formula, system, theory, remark, C_Q(¹⁷O) [MHz]
low-density non-crystalline InGaZnO4 (mass density 4.75 g/cm³), "O atom (bonded to 2 Ga and 1 Zn; 3.08 Å from the defect) at an O vacancy (charge 0; the missing O was bonded to 2 In and 1 Ga; nearest metals In at 1.7 Å, Ga at 1.7 Å, In at 1.8 Å, Zn at 3.4 Å and In at 3.8 Å)", HSE06 on r²SCAN geometries, such values missed their lab check; a learned potential made the glass, 5.24